Calculated properties

Task: estimate the GGA-PBE result for monoclinic Mn2Fe5Co in C2/m (remark: doubtful: it includes the strain energy of another functional's geometry).
Answer: MnFe3–MnCo3 mixing energy (R-3m endmembers as reference) -8.272 meV atom⁻¹